Computed values

Q: What does HSE06 give for B<sub>N</sub> (site 3 of 5) in trigonal Ti<sub>4</sub>Mo<sub>4</sub>C<sub>3</sub>N<sub>5</sub> (P3m1, no. 156) (6.67% B)?
A: The density of electronic states g(E) within roughly 0.4 eV on either side of the Fermi level is 0.395 states/eV per atom.

Task: estimate the HSE03 result for Pd<sub>Ti</sub> in rock-salt TiN (3.7% Pd) (remark: doubtful: the cells may differ in a second way, such as a distortion that only some of them made, so their differences needn't come from the stated change).
Answer: density of electronic states g(E) within roughly 0.4 eV on either side of the Fermi level 0.286 states/eV per atom

Task: estimate the WC result for inverse Heusler Fe<sub>2</sub>CoSi (F-43m, no. 216).
Answer: density of electronic states g(E) within roughly 0.4 eV on either side of the Fermi level 0.594 states/eV per atom, DOS spin polarization near E<sub>F</sub> 3.70 % and highest spin magnetic moment among all atomic sites 2.544 μ_B

Task: estimate the PBEsol result for neutral Vac<sub>Ti</sub> (6-fold site) in monoclinic Ti<sub>10</sub>VSb<sub>5</sub> (C2, no. 5) (32-atom cell).
Answer: density of electronic states g(E) within roughly 0.4 eV on either side of the Fermi level 1.022 states/eV per atom

Q: What does r²SCAN-L give for tetragonal TaWMoSi<sub>6</sub> (I4mm, no. 107)?
A: The density of electronic states g(E) within roughly 0.4 eV on either side of the Fermi level is 0.206 states/eV per atom.

Task: estimate the PBEsol result for tetragonal Ca<sub>4</sub>La<sub>2</sub>As<sub>3</sub>O<sub>2</sub> (I4/mmm, no. 139) (remark: doubtful).
Answer: density of electronic states g(E) within roughly 0.4 eV on either side of the Fermi level 0.247 states/eV per atom

Task: estimate the r2SCAN result for neutral V<sub>Al</sub> in trigonal Mo<sub>2</sub>Al (P-3m1, no. 164) (27-atom cell).
Answer: density of electronic states g(E) within roughly 0.4 eV on either side of the Fermi level 0.497 states/eV per atom

Task: estimate the TM result for As substituting for N (site 2 of 3) in Hf4Zr2CN5 (C2/m) (1 in 15).
Answer: density of electronic states g(E) within roughly 0.4 eV on either side of the Fermi level 0.289 states/eV per atom